compound & space group & system & theory & remark & result \\
\hline
Au3AsTe4 & I-42m & lattice parameters set to Cu3AsTe4 values & DFT-PBEsol & - & lowest zone-centre optic mode frequency (negative when imaginary) -36.16 cm^-1 \\
CsSnH (cesium tin hydride) & Ama2 & applied [010]–[100] shear of +0.75% & DFT-r2SCAN & - & lowest zone-centre optic mode frequency (negative when imaginary) 38.48 cm^-1 \\
Y-Co-Zn compound Y3Co2Zn & P4/mmm & - & MACE-MPA-0 (machine-learned potential) & - & lowest zone-centre optic mode frequency (negative when imaginary) 62.38 cm^-1 \\
AuGaS2 (gold gallium sulfide) & R-3m & - & DFT-r2SCAN & - & lowest zone-centre optic mode frequency (negative when imaginary) 69.77 cm^-1; 300 K lattice thermal conductivity (LTC) transverse to the c axis 5.623 W/(m K) \\
AuB & I4/mmm & on the lattice of PtB & DFT-PBEsol & - & lowest zone-centre optic mode frequency (negative when imaginary) 48.70 cm^-1 \\
TiSiO4 & I-4 & - & DFT-PBEsol & - & lowest zone-centre optic mode frequency (negative when imaginary) 20.25 cm^-1; average electronic part of the relative permittivity 2.598; directionally averaged long-wavelength refractive index 1.612; optical anisotropy Δn (ne − no) 0.000 \\
Ca-Au compound Ca2Au3 & P-3m1 & - & PET-MAD-S 1.6 (machine-learned potential) & - & lowest zone-centre optic mode frequency (negative when imaginary) 32.47 cm^-1 \\
GaScIn2N4 (gallium scandium indium nitride) & Cm & (100) plane strained biaxially by +2% & DFT-PBEsol & - & lowest zone-centre optic mode frequency (negative when imaginary) 56.72 cm^-1 \\
Ge2BiInSe5 & Cm & - & DFT-PBEsol & - & lowest zone-centre optic mode frequency (negative when imaginary) -43.73 cm^-1 \\
Zr-Rh-Al compound ZrRhAl2 & P4/mmm & - & PET-MAD-S 1.6 (machine-learned potential) & - & lowest zone-centre optic mode frequency (negative when imaginary) 131.9 cm^-1 \\
SnGe3S2Se2 & R3m & at 6 GPa & DFT-PBEsol & - & lowest zone-centre optic mode frequency (negative when imaginary) 53.62 cm^-1 \\
Sn2Zn3SSe4 & R3m & - & DFT-PBEsol & doubtful: differences from other cells or methods may come from unequal k-meshes, smearings or other settings & lowest zone-centre optic mode frequency (negative when imaginary) 33.11 cm^-1 \\
Ca3GaO (calcium gallium oxide) & Pm-3m & (001) plane strained biaxially by +0.8% & DFT (LDA) & doubtful & lowest zone-centre optic mode frequency (negative when imaginary) 108.0 cm^-1 \\
YAlCO & P63mc & - & PET-MAD-S 1.6 (machine-learned potential) & - & lowest zone-centre optic mode frequency (negative when imaginary) 104.2 cm^-1; direction-averaged lattice contribution to the thermal conductivity at room temperature 18.61 W/(m K); 300 K lattice thermal conductivity (LTC) transverse to the c axis 18.46 W/(m K); lattice thermal conductivity parallel to c (300 K) 18.90 W/(m K); average lattice thermal conductivity of the isotopically pure crystal at room temperature 18.62 W/(m K) \\
CaSeO4 & Pmn21 & - & DFT-r2SCAN & - & lowest zone-centre optic mode frequency (negative when imaginary) 81.81 cm^-1; direction-averaged lattice contribution to the thermal conductivity at room temperature 1.717 W/(m K); average lattice thermal conductivity of the isotopically pure crystal at room temperature 1.721 W/(m K) \\
Ni-Au-Sn compound Ni3AuSn2 & P-3m1 & - & PET-OMat-S (machine-learned potential) & - & lowest zone-centre optic mode frequency (negative when imaginary) 56.46 cm^-1 \\